Simulation summary

formula, space group, system, method, EA [eV], lab value
rutile TiO2, P42/mnm, "(100) surface, 9.2 Å film", r2SCAN, 5.3, "TiO2 (rutile, P42/mnm): electron affinity 4 eV"
B1 ClNa(110) surface, -, 11.9 Å thick, WC, 1.9, "ClNa (Fm-3m): electron affinity 0.5 eV (single crystal, from Ag vacuum threshold minus Ag contact barrier, internal photoemission threshold)"
orthorhombic gallium aluminum antimonide GaAl4Sb5(100) surface, #44, 8.7 Å thick, PBEsol, 4.2, -
4H-CSi(10-10) surface, #186, "slab thickness 10.7 Å, H-passivated", PBE0@PBE, 1.7, -
orthorhombic Al2As2InSb(100) surface, #44, 4.2 Å thick, HSE06, 3.4, -
orthorhombic AgAsIP(110) surface, #25, 5.5 Å thick, r2SCAN, 4.4, -
tetragonal AsGa5Sb4(100) surface, #119, 4.3 Å thick, PBE, 4.1, -
hawleyite (CdS), -, "(110) slab, 4.2 Å thick", PBE, 3.9, CdS (P63mc): electron affinity 4.5 eV (approximate value)